Task: estimate the r2SCAN+rVV10 result for Sr2Ge2Sb [P4/mbm].
Answer: reflectance (450 nm) 47 %, reflectance (550 nm) 58 %, reflectance (633 nm) 51 % and reflectance (650 nm) 51 %

Q: What does DFT-r2SCAN give for NiSnP [P21/c]?
A: The reflectance (450 nm) is 56 %, the reflectance (550 nm) is 58 %, the reflectance (633 nm) is 58 % and the reflectance (650 nm) is 58 %.

Q: What does DFT-r2SCAN give for CaAgAu4In2 [R-3m]?
A: The reflectance (450 nm) is 64 %, the reflectance (550 nm) is 68 %, the reflectance (633 nm) is 78 % and the reflectance (650 nm) is 79 %.

Q: What does DFT-r2SCAN give for Ba2Ir3AuSn4 [P-4m2]?
A: The reflectance (450 nm) is 43 %, the reflectance (550 nm) is 57 %, the reflectance (633 nm) is 59 % and the reflectance (650 nm) is 60 %.